{"compound": "Co4Fe3Ni", "space_group": "P-4m2, #115", "system": "pressurized to 6 GPa", "method": "HSE06 hybrid DFT", "net magnetization [μB per atom]": 2.0}
{"compound": "Sr3HfTiMnO9", "space_group": "P3m1", "method": "MACE-MPA-0 (machine-learned potential)", "bulk modulus B_0 [GPa]": 149}
{"compound": "SrNiPb2", "space_group": "Cmcm", "method": "TM", "density of electronic states g(E) within roughly 0.2 eV on either side of the Fermi level [states/eV per atom]": 0.620}
{"compound": "Rb2SiSb2", "space_group": "Ibam, #72", "system": "+1% (010) biaxial strain", "method": "HSE06 hybrid DFT", "calculated direct band gap [eV]": 1.436, "energy difference ΔE with respect to the unstrained lattice [meV/atom]": 1.082, "direction-averaged in-plane stress σ_ip (positive for tension) [GPa]": 0.430}